La11Pd4Zn9 (Cmmm, No. 65) | DFT-r2SCAN | ΔHf: -0.50 eV per atom
NiPd2Sn6 (P21/c) | DFT-r2SCAN | ΔHf: -0.18 eV per atom
V2AlB6 (P6/mmm) | DFT-r2SCAN | ΔHf: -0.51 eV per atom
YO (Pmmn, No. 59) | DFT-r2SCAN | ΔHf: -3.13 eV per atom